Computed values

HfAg [P4/nmm], structure optimized with r2SCAN
functional: HSE06 + Boltzmann transport with a constant mean free path
remark: not checked against measurements
relative resistivity change in a transverse magnetic field (orbital effect, averaged over three axes, B times mean free path of 100 T nm): 0.81 %
relative resistivity change in a transverse magnetic field (orbital effect, averaged over three axes, B times mean free path of 1000 T nm): 24 %
longitudinal orbital MR (three-axis average, field × mean free path = 100 T nm): 0.31 %
longitudinal orbital MR (three-axis average, field × mean free path = 1000 T nm): 8.2 %